Computed values

[LAK on r2SCAN geometries] InGaZnO4 (amorphous), Zn atom (bonded to 4 O at 1.91 to 2.24 Å), quenched sample no. 2, free of defects (remark: such values missed their lab check; a learned potential made the glass): zinc-67 quadrupolar coupling C_Q = 31.7 MHz